MACE-MPA-0 (machine-learned potential) predicts that a N-for-C substitution (next to 3 Hf and 3 W) in rhombohedral Hf2W2C3 (R-3m, #166) (1 in 12) has a substitution energy of -0.89 eV.

LDA gives a Ga-for-Al substitution (site 4 of 5) in monoclinic InAl5N6 (Cm, #8) (1 in 10) a substitution energy of 1.84 eV.

PW91 gives the (0001) surface of hexagonal lanthanum chloride (8.7 Å film) an electron affinity of 3.37 eV.

PET-OMat-S+D3(BJ) (machine-learned potential) gives GaAl4AsSb4 (P1) a shear modulus (Hill average) of 30.72 GPa, a Young's modulus (Hill average) of 78.03 GPa, a Poisson's ratio (Hill average) of 0.270, a Vickers hardness (empirical estimate) of 4.639 GPa, a longitudinal speed of sound in a polycrystal of 4.687 km/s and a transverse speed of sound in a polycrystal of 2.631 km/s.

HSE06@PBE predicts that a nanosheet of trigonal MoSeTe (P-3m1, #164) (1 layer) (remark: doubtful) has an electron affinity of 3.07 eV.

PBEsol predicts that a (100)-oriented slab of Pt2Ni3 (about 8 Å thick ({211} on the underlying cubic axes)) has a density of states within about 0.2 eV of the Fermi level of 1.700 states/eV per atom, a spin polarisation near the Fermi level of -69.72 % and a largest spin moment on one atom of 0.881 μB.

As measured, CoPt (phase not stated) has a band gap of 0 eV (metallic, no gap). LDA gives Bh-ordered CoPt a calculated band gap of 0.00 eV.

r2SCAN predicts that KRbHfCl6 (F-43m) (remark: doubtful) has a mean electron effective mass of 1.60 electron masses.

PBE+D3(BJ) predicts that rhombohedral CaZnC2O6 (R-3, #148) has an energy of mixing from CaCO3 and ZnCO3 in the R-3c structure of 3.837 meV/atom.

PBEsol gives a (111) film of Mo (about 13 Å thick, with Nb for the outermost Mo) a density of states within about 0.2 eV of the Fermi level of 0.935 states/eV per atom.

SevenNet-l3i5+D3(BJ) (machine-learned potential) gives tetragonal CsRbFCl (P4mm, #99) a volume of 33.9 Å³ per atom.

optB88-vdW predicts that trigonal InSc2N3 (P3m1, #156) has a calculated smallest direct gap of 1.872 eV.

HSE06@PBE predicts that a nanosheet of rhombohedral InGaO2 (R3m, #160) (2 layers) (remark: doubtful) has an ionization potential of 6.41 eV.

r2SCAN predicts that a neutral Pb vacancy (site 2 of 3) in Pb6SnSe7 (I4/mmm) (28-atom cell, from the pure elements) (remark: doubtful: it includes the strain energy of another functional's geometry) has a formation energy of 2.60 eV.

LDA gives monoclinic ICl3F12 (Cm, #8) (remark: doubtful) a mean electron effective mass of 3.82 electron masses.

PET-OMat-S (machine-learned potential) gives orthorhombic Pd2Pt4Ge3 (Amm2, #38) a shear modulus (Hill average) of 32.12 GPa and a Young's modulus (Hill average) of 90.64 GPa.